Calculated properties

Formula	Case	Method	Remark	√(C33^D/ρ) [km s⁻¹]
wurtzite AlN with 8.33% Zn and 8.33% Ti on the cation sublattice	(0001) film, εxx = εyy = +1%, single SQS cell (Al40Zn4Ti4N48)	r2SCAN	not checked against measurements	9.79
wurtzite AlN doped with 33.3% Sc on the cation sites	(0001) film, εxx = εyy = +2%, single SQS cell (Al32Sc16N48)	r2SCAN+rVV10	not checked against measurements	8.53
wurtzite AlN with 8.33% Zn and 8.33% Si on the cation sublattice	(0001) film, εxx = εyy = +2%, single SQS cell (Al40Zn4Si4N48)	PBEsol	not checked against measurements	9.88
wurtzite AlN with Ca on 16.7% of the cation sites and Zr on 16.7% of the cation sites	(0001) film at +3% biaxial strain, one quasi-random Al32Ca8Zr8N48 cell	r2SCAN+rVV10	not checked against measurements	7.88
wurtzite AlN with Ca on 33.3% of the cation sites and Ta on 16.7% of the cation sites	stress-free, one quasi-random Al24Ca16Ta8N48 cell	r2SCAN	-	6.12
wurtzite GaN doped with 16.7% Y on the cation sites	(0001) film, εxx = εyy = +1%, single SQS cell (Ga40Y8N48)	r2SCAN+rVV10	not checked against measurements	7.06
wurtzite AlN doped with 33.3% Sc on the cation sites	stress-free, Al32Sc16N48 SQS supercell, one configuration	HSE06	-	8.83
wurtzite GaN with 16.7% Zn and 16.7% Sn on the cation sublattice	stress-free, Ga32Zn8Sn8N48 SQS supercell, one configuration	r2SCAN+rVV10	not checked against measurements	7.45
wurtzite AlN with 16.7% Be and 16.7% Hf on the cation sublattice	stress-free, Al32Be8Hf8N48 SQS supercell, one configuration	r2SCAN	-	7.98
wurtzite AlN with B on 12.5% of the cation sites and Gd on 12.5% of the cation sites	stress-free, one quasi-random Al36B6Gd6N48 cell	r2SCAN	-	8.64
wurtzite ZnO doped with 41.7% Cd on the cation sites	stress-free, Zn28Cd20O48 SQS supercell, one configuration	r2SCAN+rVV10	not checked against measurements; the gap is narrow, which makes responses unsure	5.47
wurtzite GaN with Be on 16.7% of the cation sites and Si on 16.7% of the cation sites	stress-free, one quasi-random Ga32Be8Si8N48 cell	r2SCAN	not checked against measurements	8.79
wurtzite ZnO with 25% Li and 25% Sc on the cation sublattice	stress-free, Zn24Li12Sc12O48 SQS supercell, one configuration	r2SCAN	not checked against measurements	5.95
wurtzite GaN with Zn on 12.5% of the cation sites and compensating vacancies on 4.17% of the N sites	stress-free, Ga42Zn6N46 SQS supercell, one configuration	PBEsol	not checked against measurements	7.51
wurtzite GaN with In on 25% of the cation sites	stress-free, one quasi-random Ga36In12N48 cell	PBEsol	not checked against measurements	7.22
wurtzite Al0.67Sc0.33N with Be on 6.25% of the cation sites and compensating vacancies on 2.08% of the N sites	stress-free, one quasi-random Al29Sc16Be3N47 cell	r2SCAN	-	8.79
wurtzite AlN with Er on 16.7% of the cation sites	stress-free, one quasi-random Al40Er8N48 cell	PBEsol	-	8.03
wurtzite AlN with Lu on 8.33% of the cation sites	(0001) film at +2% biaxial strain, one quasi-random Al44Lu4N48 cell	r2SCAN+rVV10	not checked against measurements	9.09
wurtzite Al0.67Sc0.33N with 4.17% Zn and 4.17% Hf on the cation sublattice	stress-free, Al28Sc16Hf2Zn2N48 SQS supercell, one configuration	r2SCAN+rVV10	-	8.04
wurtzite ZnO with 25% Na and 25% Ga on the cation sublattice	stress-free, Zn24Na12Ga12O48 SQS supercell, one configuration	r2SCAN+rVV10	not checked against measurements; the gap is narrow, which makes responses unsure	5.96
wurtzite GaN with 2.08% Li and 4.17% Si on the cation sublattice	stress-free, Ga45Si2LiN48 SQS supercell, one configuration	LDA	not checked against measurements	8.17
wurtzite Al0.75Sc0.25N with Mg on 2.08% of the cation sites and Hf on 2.08% of the cation sites	stress-free, one quasi-random Al34Sc12HfMgN48 cell	r2SCAN	-	9.02
wurtzite GaN with Sc on 8.33% of the cation sites	stress-free, one quasi-random Ga44Sc4N48 cell	LDA	not checked against measurements	7.81
wurtzite GaN doped with 16.7% Lu on the cation sites	(0001) film, εxx = εyy = +2%, single SQS cell (Ga40Lu8N48)	LDA	not checked against measurements	6.44